Q: What does r2SCAN meta-GGA give for CuAu6In2 in C2/m, No. 12?
A: The avg. NN distance at the Cu site (12 neighbors) is 2.891 angstrom.

Q: What does DFT (PBEsol) give for Co5Cu2 in C2/m, No. 12?
A: The avg. NN distance at the Cu site (12 neighbors) is 2.471 angstrom.

Task: estimate the DFT (PBEsol) result for CuCo5 in C2/m, No. 12.
Answer: avg. NN distance at the Cu site (12 neighbors) 2.479 angstrom

Task: estimate the DFT (PBEsol) result for Co4Ni3Cu in P2/m.
Answer: avg. NN distance at the Cu site (12 neighbors) 2.469 angstrom